{"compound": "zinc-blende GaAs", "space_group": "F-43m", "system": "O on As's site next to S on As's site, charge +1, spin 1/2, about Cs symmetry, nucleus: As with 4 Ga at 2.43 to 2.46 Å, 6.19 Å from the atom with the most spin", "method": "DD-PBE0 on HSE06 geometries", "remark": "this charge is never the stable one; the isotropic part lacks core polarization", "isotropic hyperfine coupling to arsenic-75 [MHz]": 15.0, "axial component T of the As-75 hyperfine tensor (A∥ = a_iso + 2T) [MHz]": 4.65}
{"compound": "bixbyite In2O3", "system": "As_O center, charge +2, spin 1/2, about C1 symmetry, nucleus: As with 1 O at 1.79 Å and 3 In at 2.43 to 2.76 Å, part of the defect and with the most spin", "method": "r2SCAN on HSE06 geometries", "remark": "this charge is never the stable one; the isotropic part lacks core polarization; in a test radical the isotropic part was over 25% off the all-electron value", "isotropic hyperfine coupling to arsenic-75 [MHz]": 3.04, "axial component T of the As-75 hyperfine tensor (A∥ = a_iso + 2T) [MHz]": 218}